Relaxed structures from a DFT study of TiI4 adsorbed on Al-terminated Al3Ti(110) precovered with 17.1 H per nm²

They can include metastable forms and reference structures, such as a clean host or a free molecule. Learned potentials proposed many of the starting structures, and made any amorphous part.

A slab (Al66H24I4Ti19, net moment 0.5 μB), relaxed in rev-vdW-DF2 with the first 48 atoms held:
113
Lattice="10.842 0 0 -2.7105 12.9145 0 0 0 27.5" pbc="T T F"
Al 1.355 2.152 6
Al 4.066 2.152 6
Al 6.776 2.152 6
Al 9.487 2.152 6
Al -1.355 6.457 6
Al 1.355 6.457 6
Al 4.066 6.457 6
Al 6.776 6.457 6
Al -1.355 10.762 6
Al 1.355 10.762 6
Al 4.066 10.762 6
Al 6.776 10.762 6
Al 0 0 7.355
Ti 2.711 0 7.355
Al 5.421 0 7.355
Ti 8.132 0 7.355
Ti 0 4.305 7.355
Al 2.71 4.305 7.355
Ti 5.421 4.305 7.355
Al 8.132 4.305 7.355
Al 0 8.61 7.355
Ti 2.711 8.61 7.355
Al 5.421 8.61 7.355
Ti 8.131 8.61 7.355
Al 1.355 2.152 8.71
Al 4.066 2.152 8.71
Al 6.776 2.152 8.71
Al 9.487 2.152 8.71
Al -1.355 6.457 8.71
Al 1.355 6.457 8.71
Al 4.066 6.457 8.71
Al 6.776 6.457 8.71
Al -1.355 10.762 8.71
Al 1.355 10.762 8.71
Al 4.066 10.762 8.71
Al 6.776 10.762 8.71
Ti 0 0 10.066
Al 2.711 0 10.066
Ti 5.421 0 10.066
Al 8.132 0 10.066
Al 0 4.305 10.066
Ti 2.71 4.305 10.066
Al 5.421 4.305 10.066
Ti 8.132 4.305 10.066
Ti 0 8.61 10.066
Al 2.711 8.61 10.066
Ti 5.421 8.61 10.066
Al 8.131 8.61 10.066
Al 1.309 2.144 11.425
Al 6.746 2.146 11.396
Al 4.029 2.167 11.433
Al 9.431 2.173 11.421
Al 4.06 6.478 11.415
Al 6.764 6.454 11.434
Al 9.482 6.471 11.417
Al 4.046 10.727 11.436
Al -1.38 10.76 11.423
Al 6.757 10.757 11.446
Al 1.349 6.411 11.457
Al 1.333 10.769 11.464
Al 8.089 4.185 12.683
Al 5.371 8.596 12.684
Al -0.087 8.652 12.662
Al 5.379 0.111 12.76
Al 10.781 0.17 12.78
Al 2.683 4.184 12.755
Ti -0.068 4.295 12.835
Ti 5.414 4.343 12.78
Ti 2.619 8.587 12.814
Ti 8.072 8.597 12.764
Ti -0.042 12.902 12.886
Ti 5.371 12.89 12.858
H 3.995 4.917 13.901
H 9.314 4.861 13.906
H 1.198 8.053 13.928
H -1.498 12.201 13.883
H 3.976 12.165 13.9
Al 6.726 2.292 14.069
Al 4.11 2.052 14.197
Al 9.391 2.091 14.249
Al 1.254 2.3 14.166
Al 1.119 6.215 14.235
Al 6.582 6.532 14.161
Al 3.83 6.717 14.227
Al 9.25 6.725 14.211
Al 6.619 10.539 14.209
Al 1.188 10.724 14.186
H 6.265 4.792 14.347
Al -1.58 10.383 14.271
Al 3.82 10.389 14.295
H 6.21 12.198 14.333
H 7.93 0.863 14.42
H 2.571 1.003 14.376
H 2.792 3.204 14.44
H 0.561 4.496 14.545
H 0.572 12.293 14.487
H 3.15 8.603 14.583
H 8.378 8.59 14.56
H 7.992 2.911 15.083
H 2.499 6.092 15.298
H 7.941 6.152 15.288
H -0.231 6.864 15.29
H 5.181 6.883 15.314
H -0.173 10.192 15.296
H 5.207 10.232 15.339
H 2.531 11.049 15.341
H 7.964 10.97 15.339
H 1.361 2.072 15.83
I 9.774 1.202 16.961
I 4.023 1.736 16.989
Ti 1.375 2.196 17.639
I 1.077 4.727 17.989
I 1.528 0.976 19.928

A slab (Al66H24I4Ti19), relaxed in rev-vdW-DF2 with the first 48 atoms held:
113
Lattice="10.842 0 0 -2.7105 12.9145 0 0 0 27.5" pbc="T T F"
Al 1.355 2.152 6
Al 4.066 2.152 6
Al 6.776 2.152 6
Al 9.487 2.152 6
Al -1.355 6.457 6
Al 1.355 6.457 6
Al 4.066 6.457 6
Al 6.776 6.457 6
Al -1.355 10.762 6
Al 1.355 10.762 6
Al 4.066 10.762 6
Al 6.776 10.762 6
Al 0 0 7.355
Ti 2.711 0 7.355
Al 5.421 0 7.355
Ti 8.132 0 7.355
Ti 0 4.305 7.355
Al 2.71 4.305 7.355
Ti 5.421 4.305 7.355
Al 8.132 4.305 7.355
Al 0 8.61 7.355
Ti 2.711 8.61 7.355
Al 5.421 8.61 7.355
Ti 8.131 8.61 7.355
Al 1.355 2.152 8.71
Al 4.066 2.152 8.71
Al 6.776 2.152 8.71
Al 9.487 2.152 8.71
Al -1.355 6.457 8.71
Al 1.355 6.457 8.71
Al 4.066 6.457 8.71
Al 6.776 6.457 8.71
Al -1.355 10.762 8.71
Al 1.355 10.762 8.71
Al 4.066 10.762 8.71
Al 6.776 10.762 8.71
Ti 0 0 10.066
Al 2.711 0 10.066
Ti 5.421 0 10.066
Al 8.132 0 10.066
Al 0 4.305 10.066
Ti 2.71 4.305 10.066
Al 5.421 4.305 10.066
Ti 8.132 4.305 10.066
Ti 0 8.61 10.066
Al 2.711 8.61 10.066
Ti 5.421 8.61 10.066
Al 8.131 8.61 10.066
Al 1.371 2.131 11.446
Al 6.781 2.148 11.411
Al 6.786 6.408 11.38
Al -1.264 6.452 11.39
Al 1.419 6.47 11.447
Al 4.086 6.459 11.414
Al -1.355 10.71 11.415
Al 1.318 10.779 11.419
Al 4.112 10.808 11.361
Al 6.796 10.768 11.447
Al 4.081 2.164 11.46
Al 9.499 2.186 11.454
H 2.784 10.424 12.632
Al 5.496 0.024 12.707
Al 2.767 4.415 12.69
Al 8.192 4.354 12.7
H 8.239 6.83 12.738
Al -2.565 12.855 12.693
Ti 8.208 0.019 12.762
Ti 0.057 4.332 12.835
Ti 5.475 4.313 12.827
Al 5.469 8.347 12.791
Al 0.019 8.507 12.829
Ti 0.106 12.902 12.767
Ti 2.775 8.656 12.889
Ti 8.143 8.598 12.958
H 6.128 11.354 13.301
H 6.793 9.58 13.686
H 1.54 3.702 13.85
H 9.718 0.447 13.883
H 6.919 3.716 13.947
H 4.291 9.401 13.928
Al -1.146 10.837 14.082
Al 7.082 1.908 14.212
Al 4.349 2.181 14.159
Al 9.8 2.359 14.219
Al -1.3 6.205 14.235
Al 6.795 6.304 14.198
Al 1.697 1.8 14.257
Al 4.123 6.263 14.262
Al 1.389 6.505 14.26
Al 1.499 11.023 14.307
H 2.865 7.677 14.399
H 1.998 9.384 14.401
Al 4.5 11.168 14.356
H 4.771 3.919 14.471
H 7.749 0.068 14.552
H 2.612 0.184 14.566
H -0.469 4.052 14.573
H 8.288 8.456 14.921
H 2.709 5.678 15.147
H 8.415 11.317 15.234
H 0.31 1.735 15.299
H 5.741 1.73 15.297
H 8.458 2.42 15.298
H 2.99 2.507 15.268
Al 7.367 9.952 15.339
H 0.11 10.472 15.312
H 3.053 11.308 15.334
H 5.786 10.577 15.559
Ti 8.193 7.109 16.323
I 5.254 7.419 16.648
I 0.251 7.354 16.707
I 8.119 4.722 17.4
I 8.097 9.557 17.878

A slab (Al66H24I4Ti19, net moment 0.8 μB), relaxed in rev-vdW-DF2 with the first 48 atoms held:
113
Lattice="10.842 0 0 -2.7105 12.9145 0 0 0 27.5" pbc="T T F"
Al 1.355 2.152 6
Al 4.066 2.152 6
Al 6.776 2.152 6
Al 9.487 2.152 6
Al -1.355 6.457 6
Al 1.355 6.457 6
Al 4.066 6.457 6
Al 6.776 6.457 6
Al -1.355 10.762 6
Al 1.355 10.762 6
Al 4.066 10.762 6
Al 6.776 10.762 6
Al 0 0 7.355
Ti 2.711 0 7.355
Al 5.421 0 7.355
Ti 8.132 0 7.355
Ti 0 4.305 7.355
Al 2.71 4.305 7.355
Ti 5.421 4.305 7.355
Al 8.132 4.305 7.355
Al 0 8.61 7.355
Ti 2.711 8.61 7.355
Al 5.421 8.61 7.355
Ti 8.131 8.61 7.355
Al 1.355 2.152 8.71
Al 4.066 2.152 8.71
Al 6.776 2.152 8.71
Al 9.487 2.152 8.71
Al -1.355 6.457 8.71
Al 1.355 6.457 8.71
Al 4.066 6.457 8.71
Al 6.776 6.457 8.71
Al -1.355 10.762 8.71
Al 1.355 10.762 8.71
Al 4.066 10.762 8.71
Al 6.776 10.762 8.71
Ti 0 0 10.066
Al 2.711 0 10.066
Ti 5.421 0 10.066
Al 8.132 0 10.066
Al 0 4.305 10.066
Ti 2.71 4.305 10.066
Al 5.421 4.305 10.066
Ti 8.132 4.305 10.066
Ti 0 8.61 10.066
Al 2.711 8.61 10.066
Ti 5.421 8.61 10.066
Al 8.131 8.61 10.066
Al 9.434 2.185 11.437
Al 1.332 6.442 11.403
Al 4.04 6.448 11.401
Al 6.745 6.45 11.426
Al 9.462 6.456 11.394
Al -1.335 10.718 11.445
Al 4.065 10.719 11.441
Al 1.364 10.779 11.445
Al 6.778 10.759 11.44
Al 6.718 2.132 11.451
Al 1.303 2.157 11.496
Al 4.002 2.184 11.457
Al 5.358 8.502 12.621
Al 5.345 0.074 12.68
Al 10.755 0.053 12.679
Al 8.055 4.258 12.693
Al -0.043 8.489 12.669
Al 2.62 4.301 12.752
Ti -0.057 4.311 12.852
Ti 5.386 4.337 12.875
Ti 2.668 8.569 12.852
Ti 8.092 8.567 12.854
Ti -0.038 12.894 12.881
Ti 5.365 12.875 12.883
H 3.904 4.948 13.827
H 9.295 4.979 13.762
H 1.23 9.088 13.937
H 3.872 12.306 13.886
H -1.57 12.386 13.894
H 6.628 8.884 13.964
Al 9.485 2.103 14.106
Al 1.282 6.476 14.057
H 2.257 1.188 14.159
Al 4.06 2.056 14.195
Al 6.775 2.26 14.194
Al 6.761 6.493 14.156
Al -1.571 10.517 14.216
Al 3.84 10.473 14.23
Al 6.596 10.777 14.172
Al 1.149 10.913 14.211
Al -1.353 6.749 14.303
H 7.952 0.88 14.395
H 5.304 3.471 14.436
Al 4.003 6.809 14.36
H -0.292 3.66 14.531
H 5.84 5.067 14.464
H 5.968 12.336 14.501
Al 1.301 2.663 14.627
H 3.226 8.742 14.593
H 8.664 8.834 14.568
H 0.503 12.499 14.577
H -0.005 1.464 14.978
H 8.217 2.826 15.131
H 5.553 1.496 15.188
H 5.537 7.215 15.17
H 5.228 10.214 15.249
H -0.209 10.31 15.247
H 3.037 2.82 15.328
H 2.513 11.081 15.306
H 7.934 11.078 15.287
Ti 0.27 5.827 16.398
I 8.294 5.554 16.72
I 3.223 5.83 16.754
I 0.635 3.189 17.346
I 0.236 8.196 17.522

A slab (Al66H24I4Ti19, net moment 0.2 μB), relaxed in rev-vdW-DF2 with the first 48 atoms held:
113
Lattice="10.842 0 0 -2.7105 12.9145 0 0 0 27.5" pbc="T T F"
Al 1.355 2.152 6
Al 4.066 2.152 6
Al 6.776 2.152 6
Al 9.487 2.152 6
Al -1.355 6.457 6
Al 1.355 6.457 6
Al 4.066 6.457 6
Al 6.776 6.457 6
Al -1.355 10.762 6
Al 1.355 10.762 6
Al 4.066 10.762 6
Al 6.776 10.762 6
Al 0 0 7.355
Ti 2.711 0 7.355
Al 5.421 0 7.355
Ti 8.132 0 7.355
Ti 0 4.305 7.355
Al 2.71 4.305 7.355
Ti 5.421 4.305 7.355
Al 8.132 4.305 7.355
Al 0 8.61 7.355
Ti 2.711 8.61 7.355
Al 5.421 8.61 7.355
Ti 8.131 8.61 7.355
Al 1.355 2.152 8.71
Al 4.066 2.152 8.71
Al 6.776 2.152 8.71
Al 9.487 2.152 8.71
Al -1.355 6.457 8.71
Al 1.355 6.457 8.71
Al 4.066 6.457 8.71
Al 6.776 6.457 8.71
Al -1.355 10.762 8.71
Al 1.355 10.762 8.71
Al 4.066 10.762 8.71
Al 6.776 10.762 8.71
Ti 0 0 10.066
Al 2.711 0 10.066
Ti 5.421 0 10.066
Al 8.132 0 10.066
Al 0 4.305 10.066
Ti 2.71 4.305 10.066
Al 5.421 4.305 10.066
Ti 8.132 4.305 10.066
Ti 0 8.61 10.066
Al 2.711 8.61 10.066
Ti 5.421 8.61 10.066
Al 8.131 8.61 10.066
Al 6.795 2.127 11.432
Al 1.362 2.172 11.396
Al 1.436 6.42 11.399
Al 6.83 6.445 11.381
Al -1.299 6.481 11.444
Al 4.126 6.467 11.385
Al 4.09 10.749 11.39
Al 6.739 10.742 11.392
Al -1.342 10.801 11.375
Al 4.078 2.192 11.458
Al 9.494 2.176 11.478
Al 1.376 10.75 11.46
Al 0.082 0.081 12.689
Al 2.785 4.42 12.673
Al 2.819 12.869 12.677
Ti 2.76 0.034 12.765
Ti 0.072 4.29 12.831
Ti 5.469 4.314 12.832
Al 8.203 4.446 12.751
Al 0.088 8.398 12.8
Al 5.539 8.46 12.765
Ti 2.803 8.609 12.837
H 8.188 10.397 12.828
Ti 5.503 12.867 12.832
Ti 8.22 8.615 12.948
H 0.66 11.342 13.222
H 2.164 10.148 13.497
H 6.906 3.626 13.844
H -1.08 9.371 13.844
H 4.256 9.352 13.761
H 6.923 12.181 13.818
H 4.272 0.4 13.888
H 1.538 3.774 13.93
Al 1.386 6.4 14.123
Al 4.106 6.359 14.149
Al 6.816 6.388 14.07
Al 7.072 1.837 14.242
Al 1.62 1.926 14.2
Al 9.745 2.223 14.181
Al 4.315 2.364 14.222
Al -1.284 6.298 14.241
Al -0.883 11.13 14.32
Al 4.298 11.057 14.32
Al 7.005 10.468 14.4
H -0.552 3.884 14.502
H 2.322 0.021 14.561
H 7.848 0.16 14.62
H 4.904 4.043 14.56
H 2.938 8.121 14.567
H 7.894 8.84 14.792
H 2.691 5.932 15.182
Al 1.873 9.514 15.183
H 8.438 11.212 15.186
H 0.273 1.7 15.294
H 5.673 1.731 15.276
H 2.974 2.49 15.327
H 8.369 2.522 15.261
H 0.371 10.44 15.375
H 5.669 10.442 15.46
H 3.111 10.833 15.566
Ti 8.086 7.483 16.205
I 5.419 7.162 16.687
I 9.18 5.382 17.342
I 1.679 8.309 17.419
I 8.582 9.582 17.715

A slab (Al66H24I4Ti19, net moment 0.3 μB), relaxed in rev-vdW-DF2 with the first 48 atoms held:
113
Lattice="10.842 0 0 -2.7105 12.9145 0 0 0 27.5" pbc="T T F"
Al 1.355 2.152 6
Al 4.066 2.152 6
Al 6.776 2.152 6
Al 9.487 2.152 6
Al -1.355 6.457 6
Al 1.355 6.457 6
Al 4.066 6.457 6
Al 6.776 6.457 6
Al -1.355 10.762 6
Al 1.355 10.762 6
Al 4.066 10.762 6
Al 6.776 10.762 6
Al 0 0 7.355
Ti 2.71 0 7.355
Al 5.421 0 7.355
Ti 8.132 0 7.355
Ti 0 4.305 7.355
Al 2.71 4.305 7.355
Ti 5.421 4.305 7.355
Al 8.132 4.305 7.355
Al 0 8.61 7.355
Ti 2.71 8.61 7.355
Al 5.421 8.61 7.355
Ti 8.132 8.61 7.355
Al 1.355 2.152 8.71
Al 4.066 2.152 8.71
Al 6.776 2.152 8.71
Al 9.487 2.152 8.71
Al -1.355 6.457 8.71
Al 1.355 6.457 8.71
Al 4.066 6.457 8.71
Al 6.776 6.457 8.71
Al -1.355 10.762 8.71
Al 1.355 10.762 8.71
Al 4.066 10.762 8.71
Al 6.776 10.762 8.71
Ti 0 0 10.066
Al 2.71 0 10.066
Ti 5.421 0 10.066
Al 8.132 0 10.066
Al 0 4.305 10.066
Ti 2.71 4.305 10.066
Al 5.421 4.305 10.066
Ti 8.132 4.305 10.066
Ti 0 8.61 10.066
Al 2.71 8.61 10.066
Ti 5.421 8.61 10.066
Al 8.132 8.61 10.066
Al 1.32 2.142 11.437
Al 4.03 2.176 11.427
Al 9.43 2.187 11.437
Al 1.345 6.447 11.445
Al 6.766 6.436 11.415
Al 4.06 6.47 11.407
Al 9.479 6.468 11.424
Al -1.373 10.726 11.449
Al 1.339 10.752 11.45
Al 4.054 10.753 11.43
Al 6.728 2.153 11.469
Al 6.767 10.778 11.473
Al 5.34 0.082 12.703
Al 2.693 4.183 12.697
Al 8.117 4.252 12.698
Al -0.041 8.594 12.683
Al 5.346 8.643 12.668
Al 10.773 0.13 12.775
Ti 5.403 4.316 12.806
Ti 0.002 4.356 12.848
Ti 2.666 8.586 12.761
Ti 8.051 8.573 12.812
Ti 8.076 0.001 12.883
Ti -0.06 12.89 12.873
H 3.872 12.254 13.842
H 3.947 4.903 13.875
H 6.629 8.063 13.928
H -1.493 12.179 13.872
H 9.433 4.886 13.994
Al 9.482 2.181 14.144
Al 4.051 2.078 14.17
Al 1.337 2.284 14.163
Al 6.635 6.232 14.216
Al 1.242 6.614 14.214
Al 3.917 6.721 14.234
Al 9.319 6.713 14.244
Al 1.17 10.587 14.184
Al 6.587 10.756 14.178
Al 6.736 2.413 14.255
Al -1.614 10.386 14.291
Al 3.827 10.389 14.261
H 2.486 0.855 14.434
H 7.792 0.948 14.379
H 0.902 4.896 14.37
H 0.676 12.221 14.391
H 5.917 12.31 14.504
H 5.733 3.955 14.565
H 2.92 8.692 14.558
H 8.554 8.662 14.582
H 5.437 1.668 15.233
H 2.815 2.821 15.184
H 8.211 2.855 15.225
H 7.966 6.098 15.347
H 2.61 6.189 15.332
H 5.273 6.864 15.322
H -0.176 6.959 15.333
H -0.233 10.206 15.315
H 5.248 10.171 15.259
H 2.524 11.051 15.252
H 7.928 11.065 15.319
I 4.564 12.639 17.57
I 0.359 12.791 17.604
I 2.309 9.014 17.802
Ti 2.424 11.516 18.485
I 2.444 11.655 21.034

A slab (Al66H24Ti18), relaxed in rev-vdW-DF2 with the first 48 atoms held:
108
Lattice="10.842 0 0 -2.7105 12.9145 0 0 0 27.5" pbc="T T F"
Al 1.355 2.152 6
Al 4.066 2.152 6
Al 6.776 2.152 6
Al 9.487 2.152 6
Al -1.355 6.457 6
Al 1.355 6.457 6
Al 4.066 6.457 6
Al 6.776 6.457 6
Al -1.355 10.762 6
Al 1.355 10.762 6
Al 4.066 10.762 6
Al 6.776 10.762 6
Al 0 0 7.355
Ti 2.711 0 7.355
Al 5.421 0 7.355
Ti 8.132 0 7.355
Ti 0 4.305 7.355
Al 2.71 4.305 7.355
Ti 5.421 4.305 7.355
Al 8.132 4.305 7.355
Al 0 8.61 7.355
Ti 2.711 8.61 7.355
Al 5.421 8.61 7.355
Ti 8.131 8.61 7.355
Al 1.355 2.152 8.71
Al 4.066 2.152 8.71
Al 6.776 2.152 8.71
Al 9.487 2.152 8.71
Al -1.355 6.457 8.71
Al 1.355 6.457 8.71
Al 4.066 6.457 8.71
Al 6.776 6.457 8.71
Al -1.355 10.762 8.71
Al 1.355 10.762 8.71
Al 4.066 10.762 8.71
Al 6.776 10.762 8.71
Ti 0 0 10.066
Al 2.711 0 10.066
Ti 5.421 0 10.066
Al 8.132 0 10.066
Al 0 4.305 10.066
Ti 2.71 4.305 10.066
Al 5.421 4.305 10.066
Ti 8.132 4.305 10.066
Ti 0 8.61 10.066
Al 2.711 8.61 10.066
Ti 5.421 8.61 10.066
Al 8.131 8.61 10.066
Al 1.345 2.13 11.41
Al 4.061 2.146 11.408
Al -1.293 6.416 11.378
Al 4.037 6.446 11.398
Al 6.733 6.398 11.374
Al 1.371 6.484 11.433
Al -1.355 10.724 11.42
Al 1.312 10.815 11.374
Al 4.135 10.807 11.358
Al 6.797 10.789 11.428
Al 6.77 2.16 11.478
Al 9.47 2.175 11.463
Al 5.404 0.051 12.637
Al 8.147 4.38 12.736
Al 2.723 4.497 12.717
H 8.165 6.857 12.658
H 2.758 10.461 12.719
Al -2.672 12.853 12.709
Ti 2.718 0.002 12.763
Al 5.413 8.338 12.788
Al -0.019 8.521 12.836
Ti 0.028 4.285 12.857
Ti 5.423 4.265 12.877
Ti 8.098 8.633 12.885
Ti 2.733 8.666 12.898
Ti 5.402 12.896 12.925
H 6.676 9.725 13.276
H 1.482 3.742 13.924
H 3.995 3.695 13.948
H 9.609 0.449 13.969
H 1.392 9.392 14.006
Al -1.372 10.855 14.099
Al 3.915 11.074 14.13
Al 1.412 1.901 14.203
Al 4.036 1.868 14.211
Al 6.809 2.133 14.216
Al 9.569 2.373 14.243
Al -1.316 6.394 14.152
Al 1.373 6.449 14.188
Al 4.064 6.396 14.187
Al 6.772 6.364 14.172
H 3.986 9.365 14.241
Al 1.177 11.173 14.32
H 5.684 11.475 14.298
H 6.172 3.751 14.49
H 2.691 7.794 14.459
H 7.474 0.526 14.562
H -0.598 3.994 14.557
H 0.314 12.895 14.573
H 8.283 8.974 14.696
Al 6.996 10.154 14.956
H 5.379 1.624 15.288
H 0.064 1.738 15.311
H 2.72 2.4 15.325
H 8.217 2.648 15.288
H 2.704 5.863 15.276
H -0.146 10.461 15.328
H 8.22 11.31 15.309
H 2.596 11.28 15.363
H 6.121 9.774 16.227
